Computed values

| Crystal | Symmetry | Functional | Result |
|---|---|---|---|
| W3V5CrBi4LaO32 | P1 | r²SCAN+rVV10 | heat of formation -2.27 eV per atom |
| In8Sc7CaTe16 | P-1 | r²SCAN+rVV10 | bulk modulus K 38 GPa |
| Ir2Cs3Ge2 | I4/mmm | r²SCAN+rVV10 | total magnetic moment per atom 0.01 Bohr magnetons per atom |
| AlIn2N3 | Imm2 | r²SCAN+rVV10 | density 6.10 g/cm^3; decomposition energy (negative if stable) 49 meV per atom; E_coh 4.51 eV per atom |
| TaCa2Na3O6(103) surface | Fddd | r2SCAN meta-GGA | r2SCAN E_ads(H2, molecular) -0.08 eV |
| VHfO3(0001) surface | R-3 | r2SCAN meta-GGA | surface energy per unit area 1.24 J/m2 |
| Rh2Zr4B11 | R-3m | r2SCAN meta-GGA | heat of formation -0.77 eV per atom |
| Ir17Nb2Cs | P-3m1 | r2SCAN meta-GGA | shear elastic modulus 43 GPa; Young's modulus of elasticity 112 GPa |